First-principles data

a-InGaZnO₄ (cooling rate 3 K/ps), O atom (bonded to 1 Ga and 3 Zn at 1.95 to 2.02 Å), defect-free, quenched sample 4; r2SCAN with semicore states (remark: such values missed their lab check; a learned potential made the glass; the sign means little, as η is near 1); quadrupole coupling C_Q of ¹⁷O 2.17 MHz